Simulation summary

r2SCAN run on amorphous In-Zn oxide (In:Zn = 2:1), O atom (bonded to 2 In and 1 Zn; 3.87 Å from the defect) at an O vacancy (charge +2; the missing O was bonded to 3 In and 1 Zn; nearest metals In at 2.0 Å, Zn at 2.4 Å, In at 2.5 Å, In at 2.6 Å and Zn at 3.2 Å) (remark: such values missed their lab check; a learned potential made the glass) finished: C_Q(¹⁷O) = 4.92 MHz, electric field gradient asymmetry parameter = 0.18
rev-vdW-DF2//r2SCAN+rVV10 run on F-Si(100) surface (2×1, 1 F on each dimer atom), etch step (*Si)2(*SiF)Si• + SF4(g) → (*Si)2(*SiF)SiF + SF3(g) (the dangling bond taking F from SF4), 1.18 nm² supercell (remark: not checked against measurements) finished: pre-reaction adsorption energy (negative = favorable) = -0.40 eV, ΔE_rxn from isolated reactants to adsorbed products (before desorption) = -1.76 eV